DFT results

Formula & Space group & System & Method & Electronic density of states near the Fermi level (within about 0.2 eV) [states/eV per atom] \\
\hline
(100)-oriented tetragonal Al5V2 surface & P4/mbm & slab thickness = 4.5 Å & PBEsol & 1.421 \\